{"compound": "PdNiGeSi(010) slab", "space_group": "#31", "system": "17.2 Å thick", "method": "DFT-PBE", "work function [eV]": 4.70}
{"compound": "tantalum(IV) carbide", "system": "(110) slab, ca. 10 Å thick, outermost tantalum exchanged for zirconium", "method": "DFT-PBE", "work function [eV]": 2.91}